Relaxed structures from a DFT study of these cases:
- an O vacancy with added H near the interface of Al2O3 on GaN(0001)
- an O vacancy near the interface of Al2O3 on GaN(0001)

They can include metastable forms and reference structures, such as a clean host or a free molecule. Learned potentials proposed many of the starting structures, and made any amorphous part.

A periodic cell (Al52Ga75H5N75O78, net moment 1 μB), relaxed in HSE06:
285
Lattice="11.4785 0 0 -0.4415 11.47 0 -0.3313 -0.3754 23.6772" pbc="T T T"
N 7.847 5.489 0.047
N 0.779 10.071 0.04
N 8.728 2.448 0.124
N 2.516 3.988 0.051
N 10.938 4.772 0.135
N 6.524 0.16 0.24
N 0.322 1.676 0.198
N 4.736 6.253 0.183
N 6.944 8.547 0.156
N 3.887 9.349 0.195
N 1.67 7.048 0.261
N 10.023 7.827 0.304
N 9.14 10.885 0.271
Ga 5.144 1.471 0.672
Ga 2.148 2.185 0.692
Ga 7.339 3.73 0.68
Ga 4.294 4.452 0.745
Ga 2.529 10.614 0.748
Ga 10.463 2.997 0.781
Ga 1.219 5.223 0.793
Ga 9.562 5.994 0.809
Ga 6.544 6.742 0.779
Ga 3.466 7.558 0.828
Ga 0.326 8.342 0.837
Ga 5.651 9.818 0.833
Ga 10.95 11.325 0.796
Ga 8.286 0.721 0.855
Ga 8.665 9.083 0.886
N 5.173 1.434 2.665
N 2.103 2.194 2.669
N 10.491 2.964 2.73
N 7.385 3.722 2.681
N 4.295 4.48 2.712
N 1.219 5.252 2.74
N 6.521 6.78 2.739
N 2.529 10.613 2.712
N 10.941 11.365 2.74
N 8.277 0.685 2.782
N 9.601 6.007 2.759
N 3.426 7.554 2.763
N 0.342 8.32 2.772
N 8.71 9.087 2.81
N 5.636 9.847 2.768
Ga 3.421 0.929 3.342
Ga 5.628 3.207 3.334
Ga 6.496 0.178 3.37
Ga 0.345 1.689 3.358
Ga 8.715 2.478 3.376
Ga 2.539 3.967 3.361
Ga 10.934 4.743 3.387
Ga 7.83 5.491 3.367
Ga 4.753 6.262 3.36
Ga 1.661 7.032 3.394
Ga 10.045 7.796 3.392
Ga 6.945 8.562 3.41
Ga 3.857 9.348 3.377
Ga 0.783 10.103 3.402
Ga 9.168 10.878 3.403
N 6.51 0.175 5.32
N 3.416 0.929 5.303
N 0.34 1.686 5.318
N 8.73 2.464 5.333
N 5.636 3.217 5.297
N 2.533 3.976 5.322
N 10.936 4.743 5.341
N 7.841 5.509 5.32
N 4.753 6.281 5.315
N 1.656 7.033 5.343
N 10.053 7.8 5.343
N 3.859 9.348 5.327
N 0.775 10.097 5.346
N 9.174 10.875 5.35
N 6.957 8.581 5.353
Ga 4.309 4.491 5.929
Ga 11.382 -0.092 5.99
Ga 8.279 0.675 5.968
Ga 5.179 1.441 5.95
Ga 2.097 2.193 5.974
Ga 10.5 2.958 5.978
Ga 7.397 3.731 5.96
Ga 1.217 5.253 5.988
Ga 9.604 6.016 5.97
Ga 6.524 6.788 5.956
Ga 3.425 7.558 5.953
Ga 0.337 8.312 5.988
Ga 8.737 9.084 5.978
Ga 5.627 9.864 5.964
Ga 2.536 10.621 5.972
N -0.082 -0.102 7.944
N 8.284 0.667 7.922
N 5.171 1.447 7.898
N 2.092 2.195 7.937
N 10.511 2.952 7.94
N 7.407 3.736 7.914
N 4.312 4.505 7.875
N 9.605 6.014 7.922
N 6.539 6.81 7.902
N 3.424 7.566 7.903
N 0.343 8.304 7.941
N 8.758 9.085 7.928
N 5.627 9.881 7.912
N 2.527 10.62 7.92
N 1.212 5.255 7.959
Ga 8.735 2.45 8.547
Ga 5.628 3.227 8.514
Ga 2.567 3.978 8.538
Ga 4.767 6.295 8.493
Ga 6.971 8.615 8.521
Ga 3.859 9.358 8.538
Ga 6.503 0.202 8.568
Ga 3.421 0.921 8.575
Ga 0.337 1.665 8.615
Ga 10.904 4.746 8.587
Ga 7.842 5.525 8.567
Ga 1.675 7.049 8.577
Ga 10.061 7.783 8.586
Ga 0.783 10.077 8.607
Ga 9.187 10.875 8.576
N 5.627 3.248 10.447
N 4.788 6.317 10.417
N 6.474 0.261 10.522
N 3.399 0.912 10.531
N 8.744 2.457 10.487
N 2.602 3.979 10.498
N 7.82 5.533 10.534
N 10.066 7.752 10.539
N 6.982 8.674 10.454
N 3.851 9.373 10.476
N 9.21 10.887 10.521
N 0.332 1.636 10.604
N 10.884 4.748 10.568
N 1.705 7.025 10.562
N 0.795 10.015 10.568
Ga 1.23 5.217 11.023
Ga 2.115 2.204 11.143
Ga 7.393 3.717 11.052
Ga 4.377 4.558 11.076
Ga 6.517 6.875 11.078
Ga 3.498 7.588 11.085
Ga 8.772 9.111 11.088
Ga 5.621 9.93 11.074
Ga 8.278 0.673 11.18
Ga 5.121 1.525 11.188
Ga 10.479 2.934 11.152
Ga 0.34 8.232 11.249
Ga 2.53 10.598 11.204
Ga 9.542 6.025 11.291
Ga -0.514 11.273 11.281
H 8.322 0.618 12.72
O 6.617 7.394 12.841
O 7.324 3.361 12.875
O 4.794 4.79 12.921
O 1.146 5.028 12.868
O 3.923 7.521 12.882
O 9.089 8.97 12.916
O 5.311 10.016 12.887
O 4.698 2.001 12.976
O 1.868 2.408 12.974
O 10.44 3.033 13.101
O 0.25 7.848 13.14
O -0.256 10.743 13.078
O 2.54 10.785 13.085
O 9.081 6.149 13.165
Al 8.172 7.681 13.678
Al 5.629 3.33 13.762
Al 0.615 3.531 13.756
Al 5.331 8.41 13.806
Al 8.749 2.955 13.907
Al 4.088 6.094 13.912
Al 0.927 6.416 13.945
Al 4.126 10.889 13.987
Al 10.559 9.242 14.057
Al 1.117 11.105 14.306
Al 2.997 2.325 14.372
O 8.692 1.377 14.753
O 2.513 6.246 14.788
O 6.989 8.653 14.841
O -0.18 5.39 14.936
O 5.582 0.478 14.988
O 4.182 3.558 15.003
Al 9.445 5.786 14.955
O 4.281 9.406 14.995
O 3.135 0.672 15.146
O 5.147 6.865 15.059
O 9.604 7.677 15.122
O 0.479 0.772 15.22
O 6.711 3.003 15.221
O 8.991 4.101 15.172
O 0.596 9.579 15.188
O 9.441 10.324 15.192
O 1.485 3.099 15.271
Al 10.198 0.574 15.374
Al 7.057 1.196 15.579
O 7.59 6.01 15.799
Al 7.976 9.695 15.908
Al 6.52 7.386 16.142
Al 7.471 4.27 16.29
H 2.453 8.714 16.393
Al 4.535 0.817 16.49
Al 2.714 6.601 16.541
O 7.283 11.138 16.544
Al 0.72 2.088 16.615
Al 4.322 3.901 16.736
Al 0.062 5.34 16.713
Al 4.027 9.136 16.68
O 10.389 1.669 16.761
O 0.96 6.938 16.837
Al 0.823 8.93 16.825
O 9.883 5.912 17.014
Al 9.516 7.653 17.04
O 7.923 8.371 17.103
O 6.162 1.448 17.192
O 3.812 2.306 17.29
O 5.9 4.488 17.366
O 3.136 5.094 17.421
O 5.369 8.123 17.361
O 10.638 8.939 17.449
O 0.286 3.778 17.498
O 3.992 10.742 17.468
O 8.535 3.883 17.756
Al 9.503 2.471 18.011
Al 7.139 0.359 18.064
O 1.519 1.395 18.117
O 1.504 9.721 18.4
O 8.509 1.175 18.719
Al 9.064 5.384 18.72
Al 3.285 2.274 18.976
Al 5.038 7.661 19.039
Al 1.542 -0.083 19.136
O 9.635 7.229 19.066
Al 10.241 9.315 19.146
Al 5.877 4.617 19.188
O 5.908 10.803 19.254
O -0.633 11.03 19.282
O 10.566 2.24 19.424
Al 0.326 3.508 19.361
Al 2.915 5.292 19.376
O 4.63 5.989 19.39
O 3.705 8.796 19.385
O 8.672 10.146 19.416
Al 4.098 10.628 19.359
O 2.159 3.627 19.463
O 10.684 4.97 19.478
O 1.61 6.591 19.47
O 3.372 0.545 19.584
Al 9.876 0.528 19.676
O 4.811 3.24 19.673
O 7.519 5.188 19.709
Al 1.905 8.402 19.65
Al -0.25 6.668 19.878
O 6.447 8.1 19.947
Al 7.095 9.678 19.872
O 0.083 8.492 20.097
O 1.577 -0.335 21.11
O 0.505 3.62 21.312
O 3.041 5.135 21.308
O 3.966 10.585 21.319
O 9.329 0.65 21.406
O 6.726 2.074 21.354
O 3.404 2.243 21.545
O 5.787 4.759 21.539
O 2.022 8.607 21.468
Al 5.229 2.921 21.553
O 8.942 3.849 21.594
O 10.746 6.312 21.598
O 7.221 9.752 21.642
Al 3.146 0.419 21.668
Al 7.579 5.121 21.654
O 7.986 6.914 21.733
O 10.007 9.255 21.749
Al 2.225 3.619 21.811
O 4.803 7.623 21.75
Al 0.465 9.567 21.771
Al 8.332 2.133 21.92
Al 10.586 4.506 21.931
Al 6.6 8.064 21.893
Al 4.465 5.878 22.003
Al 3.639 8.977 22.02
Al 8.748 10.481 22.124
Al 9.588 7.525 22.16
H 6.233 -0.25 22.898
H -0.039 1.286 22.856
H 1.342 6.704 22.92
N 3.077 0.491 23.648
N 5.248 2.851 23.655

A periodic cell (Al52Ga75H5N75O78, charge -1), relaxed in HSE06:
285
Lattice="11.4785 0 0 -0.4415 11.47 0 -0.3313 -0.3754 23.6772" pbc="T T T"
N 3.458 0.911 0.02
N 5.63 3.249 0.026
N 8.77 2.461 0.136
N 2.541 4.024 0.079
N 10.977 4.794 0.112
N 7.889 5.502 0.062
N 0.815 10.122 0.113
N 6.559 0.174 0.243
N 0.359 1.702 0.215
N 4.766 6.264 0.212
N 6.993 8.555 0.167
N 3.919 9.364 0.186
N 1.698 7.076 0.273
N 10.076 7.846 0.296
N 9.182 10.898 0.274
Ga 5.189 1.493 0.697
Ga 2.182 2.214 0.708
Ga 7.384 3.746 0.694
Ga 8.321 0.729 0.85
Ga 10.502 3.023 0.774
Ga 4.326 4.466 0.763
Ga 1.242 5.253 0.797
Ga 9.604 6.013 0.795
Ga 6.578 6.752 0.782
Ga 3.498 7.582 0.829
Ga 5.682 9.824 0.815
Ga 2.585 10.644 0.761
Ga 10.978 11.363 0.826
Ga 0.366 8.373 0.85
Ga 8.709 9.093 0.882
N 5.199 1.443 2.687
N 2.121 2.207 2.686
N 10.511 2.978 2.73
N 7.409 3.731 2.695
N 4.314 4.487 2.731
N 1.234 5.266 2.747
N 6.541 6.787 2.744
N 2.555 10.626 2.728
N 8.297 0.691 2.781
N 9.623 6.02 2.753
N 3.445 7.565 2.769
N 0.361 8.334 2.785
N 8.733 9.095 2.81
N 5.657 9.854 2.761
N 10.956 11.383 2.765
Ga 3.442 0.941 3.349
Ga 5.651 3.217 3.341
Ga 6.516 0.181 3.37
Ga 0.361 1.706 3.366
Ga 8.736 2.483 3.374
Ga 2.554 3.979 3.365
Ga 10.949 4.755 3.386
Ga 7.852 5.501 3.364
Ga 4.771 6.271 3.359
Ga 1.68 7.044 3.396
Ga 10.064 7.805 3.39
Ga 6.963 8.569 3.401
Ga 3.88 9.358 3.376
Ga 0.805 10.117 3.404
Ga 9.182 10.885 3.406
N 6.512 0.172 5.32
N 3.42 0.929 5.31
N 0.341 1.689 5.324
N 8.733 2.462 5.332
N 5.64 3.215 5.304
N 2.535 3.976 5.325
N 10.935 4.743 5.339
N 7.843 5.509 5.318
N 4.755 6.28 5.315
N 1.659 7.033 5.344
N 10.052 7.8 5.342
N 6.957 8.58 5.347
N 3.864 9.348 5.327
N 0.778 10.099 5.347
N 9.173 10.874 5.353
Ga 4.311 4.49 5.926
Ga 3.428 7.558 5.947
Ga 11.381 -0.092 5.985
Ga 8.276 0.675 5.967
Ga 5.182 1.438 5.952
Ga 2.099 2.192 5.973
Ga 10.499 2.958 5.977
Ga 7.4 3.731 5.959
Ga 1.216 5.25 5.983
Ga 9.602 6.014 5.965
Ga 6.524 6.787 5.952
Ga 0.336 8.312 5.979
Ga 8.732 9.082 5.972
Ga 5.628 9.862 5.963
Ga 2.539 10.619 5.97
N -0.101 -0.112 7.937
N 8.263 0.66 7.919
N 5.158 1.433 7.899
N 2.079 2.18 7.931
N 10.495 2.943 7.935
N 7.393 3.727 7.911
N 4.299 4.493 7.87
N 1.195 5.239 7.95
N 9.585 6.001 7.913
N 6.522 6.8 7.897
N 3.412 7.557 7.893
N 0.324 8.292 7.929
N 8.732 9.074 7.918
N 5.609 9.872 7.909
N 2.513 10.609 7.916
Ga 8.717 2.44 8.544
Ga 5.614 3.213 8.511
Ga 2.553 3.962 8.528
Ga 4.75 6.282 8.487
Ga 6.944 8.603 8.523
Ga 3.842 9.346 8.539
Ga 6.486 0.186 8.576
Ga 3.405 0.907 8.574
Ga 0.321 1.656 8.606
Ga 10.883 4.736 8.581
Ga 7.822 5.516 8.567
Ga 1.661 7.034 8.555
Ga 10.036 7.772 8.566
Ga 0.766 10.064 8.593
Ga 9.163 10.864 8.561
N 5.601 3.221 10.441
N 4.751 6.293 10.406
N 6.445 0.232 10.531
N 3.37 0.888 10.526
N 8.715 2.439 10.479
N 2.578 3.949 10.48
N 7.782 5.517 10.53
N 1.678 6.995 10.524
N 10.018 7.736 10.507
N 6.929 8.653 10.454
N 3.815 9.351 10.475
N 0.759 9.992 10.548
N 9.164 10.863 10.497
N 0.302 1.619 10.586
N 10.847 4.733 10.557
Ga 1.202 5.189 10.993
Ga 2.085 2.179 11.143
Ga 10.449 2.916 11.146
Ga 7.363 3.699 11.053
Ga 4.349 4.532 11.064
Ga 6.471 6.853 11.083
Ga 3.458 7.562 11.076
Ga 8.72 9.085 11.061
Ga 5.574 9.908 11.111
Ga 8.249 0.655 11.176
Ga 5.094 1.499 11.191
Ga 0.302 8.193 11.197
Ga 2.49 10.575 11.198
Ga -0.562 11.254 11.239
Ga 9.506 6.016 11.291
H 8.318 0.605 12.714
O 1.139 4.953 12.822
O 6.507 7.367 12.846
O 7.286 3.309 12.866
O 4.776 4.753 12.901
O 3.839 7.478 12.876
O 8.963 8.907 12.887
O 5.201 9.997 12.913
O 4.668 1.957 12.974
O 1.829 2.363 12.969
O 0.143 7.696 13.019
O -0.391 10.716 13.022
O 10.401 2.982 13.087
O 8.988 6.107 13.143
O 2.444 10.769 13.073
Al 8.056 7.621 13.687
Al 5.592 3.288 13.76
Al 0.568 3.503 13.757
Al 5.204 8.397 13.842
Al 8.711 2.896 13.898
Al 4.035 6.039 13.894
Al 0.887 6.342 13.885
Al 10.415 9.158 13.982
Al 4.016 10.896 14.046
Al 0.997 10.992 14.235
Al 2.956 2.278 14.372
O 2.455 6.16 14.741
O 8.661 1.332 14.765
O -0.225 5.27 14.844
Al 9.392 5.75 14.93
O 6.897 8.627 14.852
O 0.496 9.37 14.914
O 5.571 0.419 15.014
O 4.131 3.546 14.98
O 4.114 9.379 15.013
O 3.157 0.644 15.137
O 8.937 4.063 15.144
O 5.059 6.831 15.064
O 9.561 7.636 15.083
O 6.667 2.958 15.218
O 9.368 10.265 15.168
O 0.457 0.634 15.264
O 1.434 3.006 15.259
Al 10.157 0.505 15.389
Al 7.026 1.153 15.609
O 7.527 5.986 15.737
Al 7.905 9.657 15.918
Al 6.446 7.353 16.152
Al 7.436 4.244 16.259
Al 4.508 0.771 16.524
Al 2.691 6.688 16.478
Al 0.754 8.765 16.523
Al 0.696 2.028 16.639
Al 0.029 5.269 16.623
O 7.266 11.113 16.581
Al 4.28 3.928 16.706
O 0.869 6.882 16.683
Al 3.796 9.02 16.705
O 10.361 1.625 16.76
O 9.852 5.854 16.925
H 1.822 9.87 16.875
Al 9.509 7.612 17.057
O 7.912 8.325 17.09
O 6.127 1.418 17.216
O 3.795 2.327 17.298
O 5.886 4.475 17.334
O 3.163 5.192 17.382
O 5.331 8.08 17.376
O 10.679 8.921 17.392
O 0.287 3.748 17.451
O 3.951 10.69 17.484
O 8.508 3.849 17.731
Al 9.45 2.422 18.006
Al 7.06 0.304 18.107
O 1.442 1.487 18.22
O 8.469 1.127 18.73
Al 9.092 5.332 18.694
Al 3.408 2.378 19.024
O 9.637 7.143 18.969
Al 5.121 7.642 19.064
Al 10.318 9.377 19.078
O 1.971 10.047 19.133
Al 5.92 4.614 19.151
Al 0.383 3.44 19.296
O 5.839 10.734 19.278
O -0.586 11.059 19.302
Al 1.568 0.096 19.354
O 10.524 2.242 19.415
O 2.226 3.692 19.441
O 10.727 4.931 19.443
Al 2.947 5.355 19.358
O 4.691 5.962 19.387
O 1.638 6.607 19.442
O 8.712 10.123 19.417
Al 3.8 10.538 19.357
O 3.787 8.622 19.613
Al 9.871 0.515 19.672
O 3.404 0.749 19.723
O 4.901 3.255 19.7
O 7.551 5.16 19.708
Al -0.227 6.656 19.799
Al 1.94 8.404 19.77
Al 7.098 9.684 19.872
O 6.536 8.066 19.972
O 0.094 8.462 19.951
O 1.508 -0.116 21.312
O 0.557 3.595 21.294
O 3.062 5.2 21.325
O 3.882 10.602 21.346
O 9.359 0.649 21.411
O 6.765 2.091 21.399
O 10.795 6.314 21.545
Al 5.282 2.958 21.597
O 8.985 3.855 21.597
O 5.83 4.778 21.595
O 1.948 8.613 21.585
O 7.284 9.746 21.648
Al 3.186 0.517 21.711
O 3.481 2.353 21.65
Al 7.623 5.127 21.654
O 8.062 6.913 21.745
Al 2.264 3.679 21.837
O 4.869 7.625 21.816
O 10.113 9.28 21.765
Al 8.378 2.141 21.93
Al 10.64 4.508 21.885
Al 6.661 8.059 21.896
Al 0.509 9.704 21.871
Al 4.506 5.895 22.028
Al 3.644 8.967 21.979
Al 9.671 7.535 22.145
Al 8.807 10.479 22.122
H 6.256 -0.223 22.901
H 0.025 1.29 22.873
H 1.367 6.746 22.932

A periodic cell (Al52Ga75H5N75O78, charge -1), relaxed in HSE06:
285
Lattice="11.4785 0 0 -0.4415 11.47 0 -0.3313 -0.3754 23.6772" pbc="T T T"
N 7.862 5.493 0.048
N 8.74 2.453 0.126
N 2.525 3.997 0.058
N 10.951 4.776 0.127
N 0.796 10.08 0.056
N 6.538 0.166 0.241
N 0.335 1.681 0.2
N 4.749 6.256 0.18
N 6.965 8.551 0.159
N 3.904 9.355 0.184
N 1.681 7.054 0.26
N 10.041 7.828 0.305
N 9.153 10.894 0.281
Ga 5.158 1.478 0.675
Ga 2.161 2.192 0.693
Ga 7.351 3.736 0.677
Ga 4.306 4.458 0.743
Ga 2.549 10.618 0.743
Ga 10.475 3.003 0.775
Ga 1.228 5.23 0.79
Ga 9.575 5.997 0.802
Ga 6.556 6.746 0.771
Ga 3.481 7.567 0.816
Ga 0.341 8.349 0.839
Ga 5.664 9.82 0.824
Ga 10.965 11.33 0.801
Ga 8.297 0.726 0.855
Ga 8.682 9.087 0.883
N 5.181 1.435 2.67
N 2.108 2.195 2.672
N 10.497 2.965 2.728
N 7.392 3.723 2.682
N 4.301 4.481 2.713
N 1.225 5.253 2.739
N 6.527 6.781 2.736
N 2.538 10.614 2.712
N 10.948 11.368 2.746
N 8.283 0.686 2.783
N 9.608 6.008 2.756
N 3.433 7.556 2.757
N 0.349 8.322 2.775
N 8.718 9.088 2.81
N 5.643 9.848 2.764
Ga 3.427 0.929 3.342
Ga 5.635 3.208 3.333
Ga 6.502 0.178 3.37
Ga 0.351 1.691 3.36
Ga 8.721 2.479 3.375
Ga 2.544 3.968 3.359
Ga 10.939 4.743 3.385
Ga 7.836 5.492 3.363
Ga 4.758 6.264 3.355
Ga 1.669 7.034 3.39
Ga 10.052 7.796 3.389
Ga 6.95 8.562 3.405
Ga 3.865 9.349 3.372
Ga 0.792 10.105 3.401
Ga 9.173 10.879 3.402
N 6.509 0.172 5.32
N 3.416 0.925 5.304
N 0.34 1.683 5.319
N 8.731 2.461 5.333
N 5.636 3.213 5.297
N 2.533 3.971 5.32
N 10.934 4.739 5.338
N 7.84 5.505 5.316
N 4.752 6.278 5.311
N 1.656 7.03 5.339
N 10.052 7.797 5.341
N 6.955 8.578 5.348
N 3.859 9.346 5.324
N 0.776 10.095 5.345
N 9.173 10.872 5.35
Ga 4.308 4.488 5.927
Ga 3.425 7.555 5.949
Ga 11.381 -0.096 5.991
Ga 8.277 0.672 5.97
Ga 5.178 1.436 5.953
Ga 2.097 2.189 5.976
Ga 10.5 2.954 5.98
Ga 7.397 3.728 5.96
Ga 1.216 5.248 5.985
Ga 9.602 6.011 5.968
Ga 6.522 6.785 5.954
Ga 0.336 8.308 5.984
Ga 8.733 9.081 5.976
Ga 5.625 9.861 5.964
Ga 2.536 10.617 5.974
N -0.09 -0.109 7.943
N 8.275 0.661 7.923
N 5.163 1.437 7.901
N 2.087 2.184 7.937
N 10.506 2.945 7.939
N 7.401 3.729 7.912
N 4.306 4.497 7.87
N 9.596 6.004 7.916
N 6.531 6.803 7.897
N 3.418 7.561 7.895
N 0.334 8.297 7.935
N 8.745 9.078 7.922
N 5.617 9.875 7.91
N 2.52 10.614 7.92
N 1.204 5.245 7.951
Ga 8.728 2.442 8.55
Ga 5.622 3.219 8.515
Ga 2.56 3.969 8.537
Ga 4.758 6.288 8.49
Ga 6.958 8.608 8.525
Ga 3.85 9.35 8.545
Ga 6.495 0.192 8.576
Ga 3.413 0.911 8.587
Ga 0.331 1.656 8.621
Ga 10.896 4.739 8.59
Ga 7.832 5.519 8.569
Ga 1.669 7.04 8.568
Ga 10.049 7.775 8.579
Ga 0.776 10.069 8.609
Ga 9.177 10.866 8.577
N 5.617 3.234 10.444
N 4.77 6.306 10.408
N 6.462 0.246 10.529
N 3.386 0.899 10.543
N 8.736 2.447 10.485
N 2.591 3.966 10.489
N 7.803 5.525 10.531
N 1.693 7.011 10.538
N 10.042 7.741 10.522
N 6.956 8.663 10.453
N 3.833 9.361 10.48
N 9.192 10.871 10.517
N 0.321 1.622 10.606
N 10.869 4.74 10.566
N 0.781 10.002 10.565
Ga 1.22 5.208 11.019
Ga 7.383 3.708 11.055
Ga 4.366 4.546 11.074
Ga 6.493 6.863 11.084
Ga 3.479 7.572 11.09
Ga 8.746 9.093 11.084
Ga 5.599 9.917 11.101
Ga 8.267 0.662 11.183
Ga 5.113 1.514 11.199
Ga 2.102 2.196 11.159
Ga 10.471 2.924 11.159
Ga 0.321 8.209 11.227
Ga 2.513 10.582 11.223
Ga 9.525 6.02 11.3
Ga -0.533 11.255 11.285
H 8.32 0.612 12.721
O 6.559 7.383 12.841
O 7.318 3.341 12.872
O 4.793 4.782 12.904
O 1.153 5.018 12.852
O 3.874 7.489 12.885
O 9.023 8.923 12.905
O 5.256 10.004 12.901
O 4.697 1.996 12.977
O 1.857 2.426 12.979
O 10.431 3.018 13.097
O 0.188 7.764 13.072
O -0.316 10.704 13.067
O 2.495 10.755 13.105
O 9.027 6.116 13.157
Al 8.105 7.641 13.69
Al 5.619 3.327 13.763
Al 0.592 3.557 13.78
Al 5.265 8.396 13.837
Al 8.744 2.931 13.906
Al 4.049 6.057 13.922
Al 0.905 6.395 13.943
Al 10.483 9.155 14.043
Al 4.082 10.892 14.044
Al 1.067 10.964 14.31
Al 2.986 2.318 14.378
O 8.707 1.358 14.758
O 2.476 6.21 14.785
O -0.204 5.295 14.883
O 6.952 8.632 14.854
O 5.625 0.439 15.002
O 4.155 3.598 14.987
Al 9.41 5.765 14.955
O 4.231 9.385 15.008
O 3.215 0.693 15.136
O 5.111 6.837 15.056
O 9.6 7.646 15.092
O 0.504 9.399 15.073
O 6.693 2.988 15.217
O 8.969 4.076 15.171
O 9.4 10.281 15.178
O 0.506 0.652 15.279
O 1.46 3.043 15.278
Al 10.2 0.516 15.386
Al 7.074 1.183 15.592
O 7.553 5.997 15.752
Al 7.942 9.671 15.922
Al 6.473 7.371 16.156
Al 7.455 4.261 16.281
H 2.246 9.998 16.31
Al 4.566 0.808 16.508
Al 2.647 6.715 16.534
Al 0.729 2.031 16.627
O 7.311 11.136 16.573
Al 4.3 3.956 16.721
Al 0.038 5.287 16.674
Al 3.774 9.112 16.679
O 10.4 1.626 16.764
O 0.88 6.858 16.801
Al 0.972 9.031 16.774
O 9.853 5.891 16.963
Al 9.598 7.671 17.024
O 7.967 8.344 17.1
O 6.19 1.46 17.204
O 3.836 2.341 17.28
O 5.897 4.504 17.358
O 3.168 5.199 17.415
O 5.333 8.107 17.357
O 10.743 8.964 17.428
O 0.261 3.736 17.486
O 4.067 10.751 17.522
O 8.533 3.87 17.748
Al 9.52 2.467 18.001
Al 7.146 0.357 18.081
O 1.557 1.407 18.145
O 1.553 9.752 18.532
O 8.525 1.175 18.729
Al 9.08 5.388 18.684
Al 3.296 2.288 18.959
O 9.679 7.218 19.009
Al 5.067 7.685 19.032
Al 10.322 9.356 19.105
Al 1.588 -0.064 19.186
Al 5.886 4.632 19.176
Al 0.342 3.51 19.345
O 5.954 10.812 19.302
O -0.595 11.067 19.296
O 10.577 2.246 19.426
O 2.178 3.656 19.435
Al 2.93 5.322 19.355
O 4.651 6.009 19.411
O 8.73 10.138 19.424
Al 4.13 10.634 19.371
O 10.699 4.969 19.462
O 1.628 6.609 19.476
O 3.754 8.798 19.504
O 3.405 0.577 19.623
Al 9.895 0.536 19.681
O 4.829 3.254 19.678
O 7.535 5.194 19.698
Al 1.933 8.408 19.676
Al -0.232 6.675 19.852
Al 7.146 9.669 19.867
O 6.484 8.097 19.951
O 0.081 8.493 20.121
O 1.591 -0.308 21.153
O 0.527 3.624 21.306
O 3.053 5.148 21.31
O 9.347 0.656 21.414
O 6.737 2.081 21.365
O 3.991 10.616 21.353
Al 5.242 2.935 21.543
O 5.809 4.764 21.547
O 2.026 8.612 21.498
O 3.423 2.27 21.569
O 8.957 3.85 21.591
Al 7.599 5.127 21.636
O 10.76 6.311 21.582
O 7.259 9.746 21.644
Al 3.172 0.441 21.676
O 8.016 6.915 21.735
Al 2.242 3.637 21.816
O 4.839 7.627 21.775
O 10.036 9.265 21.791
Al 0.48 9.577 21.781
Al 8.345 2.136 21.918
Al 10.603 4.51 21.914
Al 6.628 8.066 21.888
Al 4.485 5.887 21.991
Al 3.663 8.986 21.991
Al 8.774 10.486 22.13
Al 9.618 7.531 22.157
H 6.238 -0.241 22.899
H -0.022 1.286 22.859
H 1.351 6.713 22.919
N 3.093 0.504 23.662
N 5.262 2.858 23.665
